Hg on Hf's site in monoclinic HfO2 in P21/c (charge -3, spin 1/2, about C1 symmetry, nucleus: O with 3 Hf at 2.09 to 2.14 Å, 2.59 Å from the atom with the most spin) was studied in HSE06 (remark: this charge is never the stable one), where its net p spin on the atom (in its PAW sphere) equals 0.027 electrons.